Calculations on NbO₄V (space group #65) (-1% (010) biaxial strain) with DFT (PBEsol) yield a density of states within about 0.2 eV of the Fermi level of 0.550 states/eV per atom, a spin polarisation near the Fermi level of 81.38 %, a largest spin moment on one atom of 1.446 μB, an energy relative to the unstrained cell of 4.050 meV/atom and a mean in-plane stress, positive in tension of -5.810 GPa.
Calculations on AgLaPbSb (space group #129) (+4.5% (110) biaxial strain) with DFT (PBE) yield a density of states within about 0.2 eV of the Fermi level of 0.622 states/eV per atom, an energy relative to the unstrained cell of 28.22 meV/atom and a mean in-plane stress, positive in tension of 3.350 GPa.
With DFT-LDA, we obtain for Pt3SSe5 (space group P3m1) (-1.5% uniaxial strain along [11-20]) a density of states within about 0.2 eV of the Fermi level of 0.235 states/eV per atom.
Calculations on Co₂Ge₂PdRu (space group #187) with DFT (PBEsol) yield a density of states within about 0.2 eV of the Fermi level of 1.280 states/eV per atom, a spin polarisation near the Fermi level of -47.78 % and a largest spin moment on one atom of 1.026 μB.
Calculations on Ti3Ag5 (space group P4/mmm) (on the lattice of Ti3Pd5) with r²SCAN+rVV10 yield a density of states within about 0.2 eV of the Fermi level of 0.490 states/eV per atom, a spin polarisation near the Fermi level of 5.10 % and a largest spin moment on one atom of 0.774 μB.
With DFT (PBEsol), we obtain for CuMg₃O₄ (space group #221) (in the Mg₃CdO₄ lattice) a density of states within about 0.2 eV of the Fermi level of 0.192 states/eV per atom, a shear modulus (Hill average) of 62.03 GPa, a Young's modulus (Hill average) of 151.4 GPa, an elastic constant C11 of 128.0 GPa, an elastic constant C12 of 71.32 GPa and an elastic constant C44 of 104.0 GPa.
Calculations on BrPRe (space group #187) with DFT-LDA yield a density of states within about 0.2 eV of the Fermi level of 0.905 states/eV per atom.
Calculations on BiCoTe (space group #10) (+2.4% uniaxial deformation along [100], cell otherwise fixed) with DFT (PBE) yield a density of states within about 0.2 eV of the Fermi level of 0.585 states/eV per atom, an energy relative to the unstrained cell of 4.854 meV/atom and a uniaxial stress, positive in tension of 2.780 GPa.
Calculations on CSn₃ (space group #164) with DFT-LDA yield a density of states within about 0.2 eV of the Fermi level of 0.388 states/eV per atom.
With DFT (r2SCAN), we obtain for AuCuSn₈ (space group #21) (+2% uniaxial deformation along [100], cell otherwise fixed) (remark: doubtful) a density of states within about 0.2 eV of the Fermi level of 0.436 states/eV per atom.
With DFT (PBE), we obtain for BaSrNiO3 (space group Imm2) (remark: doubtful) a density of states within about 0.2 eV of the Fermi level of 0.300 states/eV per atom and a spin polarisation near the Fermi level of -22.17 %.
Calculations on F₃NbRb (space group #221) (uniaxially strained by +2.4% along [110]) with DFT (PBE) yield a density of states within about 0.2 eV of the Fermi level of 1.224 states/eV per atom, an energy relative to the unstrained cell of -0.044 meV/atom and a uniaxial stress, positive in tension of -0.047 GPa.
Calculations on PbSiCSn (space group R3m) with DFT (r2SCAN) yield a density of states within about 0.2 eV of the Fermi level of 0.340 states/eV per atom and a mean Fermi velocity of 8.586 10⁵ m/s.
With DFT (PBE), we obtain for Sb₂Zn₃ (space group #224) (remark: doubtful) a density of states within about 0.2 eV of the Fermi level of 0.254 states/eV per atom.
Calculations on BiFeO₆PbSr (space group #216) with DFT (r2SCAN) (remark: not the ground state; doubtful) yield a density of states within about 0.2 eV of the Fermi level of 0.096 states/eV per atom and a spin polarisation near the Fermi level of 41.03 %.
Calculations on CWZr (space group #156) with PW91 yield a density of states within about 0.2 eV of the Fermi level of 0.522 states/eV per atom and a mean Fermi velocity of 2.043 10⁵ m/s.